Calculated properties

surface reaction HCOOH(ads) + I(ads) → HCOO(ads) + HI(ads) on Mo(110) | rev-vdW-DF2 | O-H bond length in the transition state (breaking bond) 1.78 Å | H···I distance in the TS geometry (bond making) 1.73 Å | magnitude of the TS imaginary frequency with the slab atoms held fixed 216 1/cm | net adsorbate charge at the transition state from Bader analysis -1.33 e | ZPVE correction to the forward barrier height -0.16 eV